Simulation summary

layered hexagonal (held flat) AlN with Mg on 8.33% of the cation sites and Zr on 8.33% of the cation sites (clamped to the wurtzite phase's (0001) plane at +1% biaxial strain, one quasi-random Al40Mg4Zr4N48 cell) was studied in r2SCAN+rVV10, where its volume per cation equals 19.74 Å^3, its c/a ratio equals 1.384 and its mean in-plane stress (tensile positive) equals -22.1 GPa.
Within r2SCAN+rVV10, layered hexagonal Zn₀.₆₇Mg₀.₃₃O with its layers held flat and S on 2.08% of the anion sites (stress-free, one quasi-random Zn32Mg16O47S cell) is found to have a volume per cation of 22.53 Å^3 and a c/a ratio of 1.269.
Sr:HfO₂ in the antipolar Pbca phase with 6.25% cation-site substitution and compensating vacancies on 3.12% of the O sublattice, dopants filling adjacent polar-phase (001) cation planes in turn (stress-free, Hf30Sr2O62 cell) was studied in r2SCAN+rVV10, where its volume per cation equals 33.46 Å^3.
polar Pca2₁ ZrO₂ containing La on 6.25% of cation sites together with compensating O-site vacancies on 1.56% of O sites ((001) film at +3% biaxial strain, one quasi-random Zr30La2O63 cell, uniform polarization reversal with oxygen crossing the cation planes, through Pbcm) was studied in r2SCAN+rVV10, where its volume per cation site at the transition state equals 34.86 Å^3 and its calculated bandgap (at the transition state) equals 3.33 eV.